a-Si₃N₄ (4.3 NH₂/nm², 4.3 NH/nm²) after the reaction N-H* + MoCl₅ → N-MoCl₄* + HCl, H2 adsorbed, simulation cell cross-section 1.16 nm² / rev-vdW-DF2//r2SCAN+rVV10 (remark: not checked against measurements; one patch of a glass that a learned potential made; the precursor's own reaction is doubtful; the slab has a lower form) / molecular ΔE_ads (negative for binding): -0.08 eV
bare (110) face of tungsten, MoCl5 adsorbed on a full inhibitor layer of HCOOH (bound by HCOOH → CHO2* + ½ H2; 7.4 per nm²), simulation cell cross-section 1.48 nm² / rev-vdW-DF2//r2SCAN+rVV10 (remark: not checked against measurements) / molecular ΔE_ads (negative for binding): -1.68 eV
bare Cu(111), H2O adsorbed on a full inhibitor layer of ethanethiol (bound by EtSH → C2H5S* + ½ H2; 6.1 per nm²), 1.48 nm² cell / r2SCAN+rVV10 (remark: this method missed its lab check on layers' densities and losses) / molecular ΔE_ads (negative for binding): -0.14 eV
clean (100) surface of TiN, acetic acid adsorbed, simulation cell cross-section 1.16 nm² / RPBE//r2SCAN+rVV10 (remark: not checked against measurements; its electronic state is in doubt) / molecular ΔE_ads (negative for binding): -0.36 eV
bare (0001) face of ruthenium, HfCl4 adsorbed, simulation cell cross-section 1.01 nm² / rev-vdW-DF2//r2SCAN+rVV10 (remark: this method missed its lab check on desorption) / molecular ΔE_ads (negative for binding): -2.40 eV
bare Mo(110), bis(tert-butylimido)bis(dimethylamido)molybdenum adsorbed on a full inhibitor layer of 3-hexyne (bound by hexyne → C6H9* + ½ H2; 3.3 per nm²), 1.54 nm² cell / optB88-vdW//r2SCAN+rVV10 (remark: not checked against measurements; its electronic state is in doubt) / molecular ΔE_ads (negative for binding): -0.99 eV
dried amorphous SiO2, with strained, exposed Si and 1.4 free OH per nm², MoO2Cl2 adsorbed on a full inhibitor layer of aniline (bound by aniline → C6H6N* + H*; 1.4 per nm²), less one molecule per cell,, 1.45 nm² cell / rev-vdW-DF2//r2SCAN+rVV10 (remark: not checked against measurements; one patch of a glass that a learned potential made; the slab has a lower form) / molecular ΔE_ads (negative for binding): -0.72 eV
amorphous HfO2 with 6.7 OH per nm², benzenethiol adsorbed, 1.19 nm² cell / optB88-vdW//r2SCAN+rVV10 (remark: not checked against measurements; one patch of a glass that a learned potential made) / molecular ΔE_ads (negative for binding): -1.11 eV
amorphous Al2O3 with 7.2 OH per nm², MoO2Cl2 adsorbed on a full inhibitor layer of chlorotrimethylsilane (bound by SiMe3Cl + H* → SiC3H9* + HCl; 2.7 per nm²), 1.11 nm² cell / rev-vdW-DF2//r2SCAN+rVV10 (remark: not checked against measurements; one patch of a glass that a learned potential made; the slab has a lower form) / molecular ΔE_ads (negative for binding): -0.46 eV